crystal  space group  theory  per-axis u_rms of O at T = 0 K [pm]  per-axis u_rms of O at T = 300 K [pm]  per-axis u_rms of Mo at T = 0 K [pm]  per-axis u_rms of Mo at T = 300 K [pm]  per-axis u_rms of La at T = 0 K [pm]  per-axis u_rms of La at T = 300 K [pm]
La6MoO12  R-3  r2SCAN  6.0  9.2  3.3  6.6  3.4  7.6